gallium nitride (GaN), pair made of Ca incorporated on the Ga sublattice and Ca incorporated on the Ga sublattice, charge -1, spin 1/2, about Cs symmetry, nucleus: Ga with 4 N at 1.94 to 1.95 Å, 4.49 Å from the atom with the most spin, mean of 2 alike / DFT-HSE06 (remark: the isotropic part lacks core polarization) / ⁶⁹Ga A-tensor eigenvalue of least magnitude: -2.74 MHz / middle principal value of A(⁶⁹Ga) by magnitude: -3.36 MHz / gallium-69 hyperfine parameter along the principal axis of strongest coupling: -3.50 MHz